DFT results

Task: estimate the GGA-PBEsol result for a 2D sheet of Hf₂ZrS₆ (in-plane strain: +2%, biaxial).
Answer: electron affinity χ 5.2 eV

Task: estimate the r²SCAN+D3(BJ)-ATM result for a 2D sheet of BN.
Answer: electron affinity χ 0.8 eV

Task: estimate the GGA-PBE result for a 2D sheet of BiAsSeTe₂.
Answer: electron affinity χ 4.5 eV

Task: estimate the r²SCAN+rVV10 result for a 2D sheet of ordered TiS₁.₅Se₀.₅.
Answer: electron affinity χ 5.7 eV

Q: What does BLYP+SOC give for a 2D sheet of SnSSe (remark: doubtful)?
A: The electron affinity χ is 4.8 eV.

Q: What does r²SCAN give for a sheet of PbPTe3?
A: The electron affinity χ is 4.0 eV.

Q: What does PBE+D4 give for a 2D sheet of ordered BiAsSe₀.₅TeS₁.₅?
A: The electron affinity χ is 4.5 eV.

Q: What does r²SCAN+rVV10 give for a 2D sheet of ordered InSe₀.₅S₀.₅ (remark: doubtful)?
A: The electron affinity χ is 4.4 eV.

Q: What does WC give for a 2D sheet of TiZr₂S₄Se₂?
A: The electron affinity χ is 5.5 eV.

Task: estimate the r²SCAN result for a 2D sheet of ordered Hf₀.₅Zr₀.₅SSe (in-plane strain: +2%, biaxial).
Answer: electron affinity χ 5.2 eV

Q: What does GGA-PBEsol give for a 2D sheet of In₄N₃Cl₃ (remark: doubtful)?
A: The electron affinity χ is 4.5 eV.

Task: estimate the r²SCAN+D3(BJ) result for a sheet of Sb2SeTe2 (+3.6% biaxial strain in its plane) (remark: doubtful).
Answer: electron affinity χ 4.5 eV

Task: estimate the GGA-PBEsol result for a 2D sheet of SnSe (in-plane strain: +1%, biaxial) (remark: doubtful: the k-points may have missed a band edge, or a crossing of bands).
Answer: electron affinity χ 3.5 eV

Task: estimate the PBE+D4 result for a 2D sheet of GaN.
Answer: electron affinity χ 3.1 eV

Q: What does GGA-PBEsol give for a 2D sheet of ordered W₀.₅Mo₀.₅Te₂?
A: The electron affinity χ is 3.8 eV.

Q: What does r²SCAN give for a 2D sheet of CoCl₂ (in-plane strain: +3.6%, biaxial)?
A: The electron affinity χ is 5.4 eV.